crystal  space group  functional  formation energy from the elements [eV per atom]
Sr2CaCl6  P4_2/mnm  r2SCAN+rVV10  -2.83
Y3PTe2  P-3m1  r2SCAN+rVV10  -1.72
CsTlIrF6  P312  r²SCAN  -2.11
AgScTe2  P2/m  r2SCAN+rVV10  -0.89
EuOsSi  P4/nmm  r²SCAN  -0.56
CoZn2  Cmcm  r²SCAN  0.01
CaH4I2O10·4H2O  C2/c  r2SCAN+rVV10  -1.00
Ac(CN2)Cl  P2_1/m  r²SCAN  -1.52
Ti2CoIrSb2  Pm  r²SCAN  -0.78
NiCu  P4/nmm  r²SCAN  0.03
TiNi12Ga3  P4/mmm  r²SCAN  -0.33
Th(SeO3)2  Pna2_1  r²SCAN  -1.97
Sr2Pt4Zn3Ge  P-4m2  r²SCAN  -0.77
Ni2CuSi4  R-3m  r²SCAN  -0.28
TlBiF4  P21/m  r²SCAN  -2.39
La2NiPdC  P4/mmm  r²SCAN  -0.49
Tb5As2O10Cl  C2/m  r²SCAN  -3.17
LaNb2Ge2  I4/mmm  r²SCAN  -0.68
Zr  Fm-3m  r²SCAN  0.07
CoMnAlO4  P4_122  r2SCAN+U  -2.27
BaAu4Al8Si  P4mm  r²SCAN  -0.51
YSb3Se6  P2_1/m  r2SCAN+rVV10  -0.75
MgNiSn2  Cmcm  r²SCAN  -0.12
La2ScCrSe6  P2_1/c  r²SCAN  -1.87
Nb2AuIn  I4/mmm  r²SCAN  -0.18
Sc5CoAg2  Pbam  r²SCAN  -0.18
MgRh2Bi  P4/mmm  r²SCAN  -0.30
La3Mg3Pd2Pt  P-62m  r²SCAN  -0.75
VFe2Co  F-43m  r²SCAN  -0.10
Ba6Ge2I3Cl  C2/m  r2SCAN+rVV10  -1.50
Cs2ZrF6  P-3m1  r²SCAN  -3.69
ZrPtGa5  P4/mmm  r²SCAN  -0.50